DFT results

Boltzmann equation in r²SCAN+U predicts that rhombohedral AlCrO3 [R3c] (temperature: 300) (remark: without scattering by spins) has a Tr(κ_ph)/3 at 300 K from the phonon Boltzmann equation at the r2SCAN+U level of 33.10 W/m·K, a r2SCAN+U phonon thermal conductivity at 300 K in the direction of poorest heat conduction of 31.9 W/m·K and a κ_L,max/κ_L,min at 300 K from the r²SCAN+U phonon BTE of 1.12.

Boltzmann equation in r²SCAN+U gives PbVO3 [P4mm] (temperature: 300) (remark: without scattering by spins) a Tr(κ_ph)/3 at 300 K from the phonon Boltzmann equation at the r2SCAN+U level of 11.52 W/m·K, a r2SCAN+U phonon thermal conductivity at 300 K in the direction of poorest heat conduction of 7.79 W/m·K and a ratio of the largest to the smallest principal lattice thermal conductivity at 300 K in r2SCAN with a Hubbard U correction of 1.7.

Boltzmann equation in r²SCAN+U predicts that monoclinic TlCoAsO4 [P21] (temperature: 300) (remark: without scattering by spins) has a Tr(κ_ph)/3 at 300 K from the phonon Boltzmann equation at the r2SCAN+U level of 0.65 W/m·K, a lattice thermal conductivity along the least conductive direction at 300 K (BTE, r2SCAN+U) of 0.51 W/m·K and a κ_L,max/κ_L,min at 300 K from the r²SCAN+U phonon BTE of 1.57.

Boltzmann equation in r²SCAN+U gives CsMnGaF7 [C2] (temperature: 300) (remark: without scattering by spins) a Tr(κ_ph)/3 at 300 K from the phonon Boltzmann equation at the r2SCAN+U level of 1.34 W/m·K, a r2SCAN+U phonon thermal conductivity at 300 K in the direction of poorest heat conduction of 0.71 W/m·K and a ratio of the largest to the smallest principal lattice thermal conductivity at 300 K in r2SCAN with a Hubbard U correction of 2.4.

Boltzmann equation in r²SCAN+U gives Mg12HfV4O18 [P2/m] (temperature: 300) (remark: without scattering by spins) a Tr(κ_ph)/3 at 300 K from the phonon Boltzmann equation at the r2SCAN+U level of 13.24 W/m·K, a r2SCAN+U phonon thermal conductivity at 300 K in the direction of poorest heat conduction of 6.94 W/m·K and a ratio of the largest to the smallest principal lattice thermal conductivity at 300 K in r2SCAN with a Hubbard U correction of 2.8.

Boltzmann equation in r²SCAN+U predicts that Mn2TiO6 [P42/mnm] (temperature: 300) (remark: without scattering by spins) has a Tr(κ_ph)/3 at 300 K from the phonon Boltzmann equation at the r2SCAN+U level of 25.29 W/m·K, a lattice thermal conductivity along the least conductive direction at 300 K (BTE, r2SCAN+U) of 21.20 W/m·K and a κ_L,max/κ_L,min at 300 K from the r²SCAN+U phonon BTE of 1.58.

Boltzmann equation in r²SCAN+U predicts that rhombohedral CuBe3AlO5 [R3m] (temperature: 300, grain: 20) has a Tr(κ_ph)/3 at 300 K from the phonon Boltzmann equation at the r2SCAN+U level of 85.23 W/m·K, a lattice thermal conductivity along the least conductive direction at 300 K (BTE, r2SCAN+U) of 34.11 W/m·K, a κ_L,max/κ_L,min at 300 K from the r²SCAN+U phonon BTE of 3.25, a mean relative phonon linewidth at 300 K (BTE, r2SCAN+U) of 0.37 %, a κ_C/(κ_P + κ_C) at T = 300 K (r2SCAN+U phonon BTE) of 0.29 % and a r2SCAN+U direction-averaged lattice thermal conductivity κ_L for 20 nm grains at 300 K of 23.5 W/m·K.

Boltzmann equation in r²SCAN+U predicts that CuBe2AlO4 [P-3m1] (temperature: 300, grain: 20) has a Tr(κ_ph)/3 at 300 K from the phonon Boltzmann equation at the r2SCAN+U level of 85.42 W/m·K, a lattice thermal conductivity along the least conductive direction at 300 K (BTE, r2SCAN+U) of 54.82 W/m·K, a κ_L,max/κ_L,min at 300 K from the r²SCAN+U phonon BTE of 1.84, a mean relative phonon linewidth at 300 K (BTE, r2SCAN+U) of 0.82 %, a κ_C/(κ_P + κ_C) at T = 300 K (r2SCAN+U phonon BTE) of 0.36 % and a r2SCAN+U direction-averaged lattice thermal conductivity κ_L for 20 nm grains at 300 K of 22.5 W/m·K.

Boltzmann equation in r²SCAN+U gives monoclinic KNiO2 [C2/m] (temperature: 300) (remark: without scattering by spins) a Tr(κ_ph)/3 at 300 K from the phonon Boltzmann equation at the r2SCAN+U level of 5.74 W/m·K, a r2SCAN+U phonon thermal conductivity at 300 K in the direction of poorest heat conduction of 1.59 W/m·K and a ratio of the largest to the smallest principal lattice thermal conductivity at 300 K in r2SCAN with a Hubbard U correction of 7.8.

Boltzmann equation in r²SCAN+U predicts that CsCuO2 [Cmcm] (temperature: 300) has a Tr(κ_ph)/3 at 300 K from the phonon Boltzmann equation at the r2SCAN+U level of 4.67 W/m·K, a lattice thermal conductivity along the least conductive direction at 300 K (BTE, r2SCAN+U) of 1.13 W/m·K, a κ_L,max/κ_L,min at 300 K from the r²SCAN+U phonon BTE of 10.29, a mean relative phonon linewidth at 300 K (BTE, r2SCAN+U) of 4.08 % and a κ_C/(κ_P + κ_C) at T = 300 K (r2SCAN+U phonon BTE) of 6.04 %.

Boltzmann equation in r²SCAN+U gives tetragonal Cd2NiO4 [P4122] (temperature: 300) a Tr(κ_ph)/3 at 300 K from the phonon Boltzmann equation at the r2SCAN+U level of 4.16 W/m·K, a lattice thermal conductivity along the least conductive direction at 300 K (BTE, r2SCAN+U) of 4.01 W/m·K, a κ_L,max/κ_L,min at 300 K from the r²SCAN+U phonon BTE of 1.11, a mean relative phonon linewidth at 300 K (BTE, r2SCAN+U) of 2.07 % and a κ_C/(κ_P + κ_C) at T = 300 K (r2SCAN+U phonon BTE) of 7.96 %.

Boltzmann equation in r²SCAN+U gives monoclinic Cu2MgTiO4 [C2/m] (temperature: 300) a Tr(κ_ph)/3 at 300 K from the phonon Boltzmann equation at the r2SCAN+U level of 10.40 W/m·K, a lattice thermal conductivity along the least conductive direction at 300 K (BTE, r2SCAN+U) of 6.86 W/m·K, a κ_L,max/κ_L,min at 300 K from the r²SCAN+U phonon BTE of 2.14, a mean relative phonon linewidth at 300 K (BTE, r2SCAN+U) of 3.95 % and a κ_C/(κ_P + κ_C) at T = 300 K (r2SCAN+U phonon BTE) of 4.57 %.

Boltzmann equation in r²SCAN+U gives orthorhombic CsNi2CoO6 [Cmcm] (temperature: 300) a Tr(κ_ph)/3 at 300 K from the phonon Boltzmann equation at the r2SCAN+U level of 50.21 W/m·K, a r2SCAN+U phonon thermal conductivity at 300 K in the direction of poorest heat conduction of 1.14 W/m·K, a ratio of the largest to the smallest principal lattice thermal conductivity at 300 K in r2SCAN with a Hubbard U correction of 71.6, a mean relative phonon linewidth at 300 K (r2SCAN+U) of 0.7 % and a κ_C/(κ_P + κ_C) at T = 300 K (r2SCAN+U phonon BTE) of 1.14 %.

Boltzmann equation in r²SCAN+U gives rhombohedral Tl4Ni3PdO14 [R-3m] (temperature: 300) a Tr(κ_ph)/3 at 300 K from the phonon Boltzmann equation at the r2SCAN+U level of 4.44 W/m·K, a lattice thermal conductivity along the least conductive direction at 300 K (BTE, r2SCAN+U) of 4.39 W/m·K, a κ_L,max/κ_L,min at 300 K from the r²SCAN+U phonon BTE of 1.04, a mean relative phonon linewidth at 300 K (BTE, r2SCAN+U) of 1.90 % and a κ_C/(κ_P + κ_C) at T = 300 K (r2SCAN+U phonon BTE) of 11.45 %.

Boltzmann equation in r²SCAN+U predicts that rhombohedral NiCoO2 [R-3m] (temperature: 300, grain: 20) (remark: without scattering by spins) has a Tr(κ_ph)/3 at 300 K from the phonon Boltzmann equation at the r2SCAN+U level of 24.27 W/m·K, a lattice thermal conductivity along the least conductive direction at 300 K (BTE, r2SCAN+U) of 23.00 W/m·K, a κ_L,max/κ_L,min at 300 K from the r²SCAN+U phonon BTE of 1.16 and a r2SCAN+U direction-averaged lattice thermal conductivity κ_L for 20 nm grains at 300 K of 9.2 W/m·K.

Boltzmann equation in r²SCAN+U predicts that hexagonal RaNiO3 [P63/mmc] (temperature: 300) has a Tr(κ_ph)/3 at 300 K from the phonon Boltzmann equation at the r2SCAN+U level of 21.37 W/m·K, a r2SCAN+U phonon thermal conductivity at 300 K in the direction of poorest heat conduction of 3.46 W/m·K, a ratio of the largest to the smallest principal lattice thermal conductivity at 300 K in r2SCAN with a Hubbard U correction of 16.5, a mean relative phonon linewidth at 300 K (r2SCAN+U) of 1.1 % and a κ_C/(κ_P + κ_C) at T = 300 K (r2SCAN+U phonon BTE) of 1.24 %.